Simulation summary

Sc2InGaN4 (Pmm2)
functional: DFT (PBE)
calculated direct band gap: 1.681 eV